{"formula": "hexagonal germanium(IV) oxide", "case": "complex of a substitutional yttrium impurity at the germanium site and a substitutional aluminum impurity at the germanium site (Y_Ge–Al_Ge), charge state -1, total spin 1/2, approximate point group C1", "xc": "DD-PBE0 on HSE06 geometries", "net spin magnetization summed over all Al sites [electrons]": -0.01, "net spin magnetization summed over all Ge sites [electrons]": 0.00, "net spin magnetization summed over all O sites [electrons]": 1.01, "net spin magnetization summed over all Y sites [electrons]": 0.00}
{"formula": "hexagonal lanthanum sesquioxide", "sg": "P-3m1, no. 164", "case": "complex of a substitutional fluorine impurity at the oxygen site and a substitutional aluminum impurity at the lanthanum site (F_O–Al_La), net charge 0, electron spin 1/2, host O site with 6 bonds to La averaging 2.73 Å, symmetry close to C1", "xc": "PBEsol on HSE06 geometries", "remark": "the cell is far too small for this state", "net spin magnetization summed over all Al sites [electrons]": 0.00, "net spin magnetization summed over all F sites [electrons]": 0.00, "net spin magnetization summed over all La sites [electrons]": 0.58, "net spin magnetization summed over all O sites [electrons]": 0.42}